Simulation summary

- Zn4HgSe4Te(100) (space group #44), film 8.4 angstroms in thickness: r2SCAN+D4 (remark: doubtful: it includes the strain energy of another functional's geometry) surface energy 0.41 J/m2
- LaLi3CSe(11-20) (space group #156), film 10.1 angstroms in thickness: PBEsol (remark: doubtful: it includes the strain energy of another functional's geometry) surface energy 0.73 J/m2
- Rh2YGe2(100) (space group #139), film 6.1 angstroms in thickness: PET-OMat-S (machine-learned potential) surface energy 1.52 J/m2
- TiGe2O6(001) (space group #5), film 11.7 angstroms in thickness: PBE surface energy 0.66 J/m2
- NbAs2 (space group C2/m), (100) surface, 4.1 Å film: PBE surface energy 1.01 J/m2
- ordered Cd0.5Hg0.5Te(11-20) (space group #156), film 7.0 angstroms in thickness: PW91 (remark: doubtful: it includes the strain energy of another functional's geometry) surface energy 0.14 J/m2
- AlAs(110), film 8.0 angstroms in thickness: vdW-DF surface energy 0.78 J/m2
- WHfN2(11-20) (space group #187), film 8.7 angstroms in thickness: PBEsol (remark: doubtful: it includes the strain energy of another functional's geometry) surface energy 2.77 J/m2
- Al2GaIn2P5(11-20) (space group #160), film 8.0 angstroms in thickness: revPBE+D3(BJ) (remark: doubtful: it includes the strain energy of another functional's geometry) surface energy 1.01 J/m2
- Ni2LaAs2(100) (space group #129), film 4.2 angstroms in thickness: PBE (remark: doubtful: it includes the strain energy of another functional's geometry) surface energy 0.84 J/m2
- OsMo(11-20) (space group #187), film 8.3 angstroms in thickness: PBE (remark: doubtful: it includes the strain energy of another functional's geometry) surface energy 2.99 J/m2
- WTi(100) (space group #65), film 9.4 angstroms in thickness: SevenNet-l3i5 (machine-learned potential) surface energy 2.73 J/m2
- CuAgMg2As2(001) (space group #115), film 13.3 angstroms in thickness: PBE surface energy 0.50 J/m2
- Li4NH(110) (space group #88), film 6.8 angstroms in thickness: PET-MAD-S 1.6 (machine-learned potential) surface energy 0.89 J/m2
- VTlO3(010) (space group #57), film 11.0 angstroms in thickness: PBEsol surface energy 0.22 J/m2
- ZrTiO4 (space group P21), (001) surface, 15.4 Å film: MACE-MPA-0 (machine-learned potential) surface energy 2.08 J/m2
- PdK2C2(11-20) (space group #164), film 10.4 angstroms in thickness: WC (remark: doubtful: it includes the strain energy of another functional's geometry) surface energy 0.33 J/m2
- InNiAg(100) (space group #107), film 4.7 angstroms in thickness: PET-OMat-S (machine-learned potential) surface energy 1.07 J/m2
- β-CrCsCl3(010), film 14.2 angstroms in thickness: MACE-MPA-0 (machine-learned potential) (remark: not the ground state) surface energy 0.15 J/m2
- ordered Sn0.5Si2.5C(010) (space group #8), film 3.6 angstroms in thickness: PET-OMAD-S (machine-learned potential) surface energy 1.02 J/m2
- TaTiGe2Si2(100) (space group #5), film 8.5 angstroms in thickness: PET-OMAD-S (machine-learned potential) surface energy 1.84 J/m2
- ordered Hg0.5Cd0.5(11-20) (space group #166), film 14.2 angstroms in thickness: PBE surface energy 0.27 J/m2
- SrCaTi2O6 (space group I-42m), (100) surface, 5.4 Å film: PBE (remark: doubtful: it includes the strain energy of another functional's geometry) surface energy 0.79 J/m2
- bcc K(001), film 7.8 angstroms in thickness: WC (remark: doubtful: it includes the strain energy of another functional's geometry) surface energy 0.12 J/m2; vs measured: K (Im-3m): mean surface energy 0.12 J/m²
- Sn2AuCu2Ag(100) (space group #107), film 6.2 angstroms in thickness: PBE+D3(BJ) (remark: doubtful: it includes the strain energy of another functional's geometry) surface energy 1.22 J/m2
- ordered Ga0.5Al0.5P(100) (space group #31), film 7.7 angstroms in thickness: PBEsol surface energy 0.83 J/m2
- MnP-type CrAs(010), film 3.6 angstroms in thickness: PBE surface energy 0.73 J/m2
- TaAs2(001) (space group #12), film 6.7 angstroms in thickness: MACE-MPA-0+D3(BJ) (machine-learned potential) surface energy 2.35 J/m2
- cubic BaF2 (space group Fm-3m), (111) surface, 18.0 Å film: PET-MAD-S 1.6 (machine-learned potential) surface energy 0.37 J/m2; vs measured: surface energy 0.28 J/m² ((111) face, extrapolated to 0 K, cleavage or contact angle)
- IrRu(10-11) (space group #166), film 7.0 angstroms in thickness: PET-OMat-S (machine-learned potential) surface energy 2.78 J/m2
- low-temperature Sn2Ni3(001), film 16.4 angstroms in thickness: r2SCAN surface energy 1.29 J/m2
- Ag3Ge (space group P-6m2), (11-20) surface, 8.6 Å film: MACE-MPA-0 (machine-learned potential) surface energy 0.67 J/m2